First-principles data

* H-decorated N_Si near the interface of SiO₂ on Si(001), interface model 2, depth in a-SiO₂ = 0.8 Å, relative to interface 1: HSE06 (remark: one site in one model; its rebonding leaves an atom further out short of a bond; its depth differs with its charge; this method missed its lab check) isotropic Si-29 hyperfine coupling constant of the atom with the largest spin density, charge state +1 -427.4 MHz
* silicon vacancy close to the Si(001)/HfSiO₄ interface, 8.6 Å inside the Si from Si/HfSiO₄ interface 1 (top (001) face of Si), site with 4 bonds to Si: HSE06 (remark: one site in one model; the defect moves or rebonds away from this site; this method missed its lab check) isotropic Si-29 hyperfine coupling constant of the atom with the largest spin density, charge state -1 -275.9 MHz
* Si on C's site near the interface of nitrided SiO2 on the polar faces of 4H-SiC, 3.8 Å into the 4H-SiC from interface 1, the Si face, (0001), of 4H-SiC against nitrided SiO2, at a site bonded to 4 Si: HSE06 (remark: one site in one model; this method missed its lab check) isotropic Si-29 hyperfine coupling constant of the atom with the largest spin density, charge state +1 -3.3 MHz
* V_Si near the pseudomorphic Ge/Si(001) interface, d = 7.5 Å into Si from interface 1, 4 bonded Si neighbours: HSE06 (remark: one site in one model; this method missed its lab check) isotropic Si-29 hyperfine coupling constant of the atom with the largest spin density, charge state -1 -368.3 MHz
* an N vacancy near the interface of SiO2 on Si3N4 (model 2), 4.9 Å into the amorphous Si3N4 from interface 2, at a site bonded to 3 Si: HSE06 (remark: one site in one model; this method missed its lab check) isotropic Si-29 hyperfine coupling constant of the atom with the largest spin density, charge state 0 -153.5 MHz
* interstitial H near the Si₃N₄/Si(111) interface, 4.1 Å on the Si side of interface 2, coordinated by 2 Si at charge +1 and by 1 Si at charge -1: HSE06 (remark: one site in one model; this method missed its lab check) isotropic Si-29 hyperfine coupling constant of the atom with the largest spin density, charge state 0 -109.9 MHz
* C_Si–H complex near the Si(001)/HfO₂ interface, 3.2 Å beneath the top (001) surface of Si in contact with HfO₂, interface 1: HSE06 (remark: one site in one model; this method missed its lab check) isotropic Si-29 hyperfine coupling constant of the atom with the largest spin density, charge state 0 -104.3 MHz
* O vacancy near the interface of SiO₂ on polar Al₀.₂₅Ga₀.₇₅N surfaces, 4.7 Å into amorphous SiO₂ from interface 2 (N face, (0001̄), of Al₀.₂₅Ga₀.₇₅N), site bonded to 2 Si: HSE06 (remark: one site in one model; its rebonding leaves an atom further out short of a bond; this method missed its lab check) isotropic Si-29 hyperfine coupling constant of the atom with the largest spin density, charge state +1 -1038.7 MHz
* F on N's site with added H near the interface of Si3N4 on the polar faces of GaN, in the GaN, 1.2 Å away from interface 1 with Si₃N₄, gallium face (0001): HSE06 (remark: one site in one model; its rebonding leaves an atom further out short of a bond; this method missed its lab check) isotropic Si-29 hyperfine coupling constant of the atom with the largest spin density, charge state 0 -1143.2 MHz
* interstitial H near the interface of SiO2 on relaxed Si0.25Ge0.75(001), 1.5 Å into the amorphous SiO2 from interface 2, bonded to 1 O at charge +1, bonded to 1 Si at charge -1: HSE06 (remark: one site in one model; the H stays a proton, with its electrons on the stack's own atoms; this method missed its lab check) isotropic Si-29 hyperfine coupling constant of the atom with the largest spin density, charge state 0 -335.1 MHz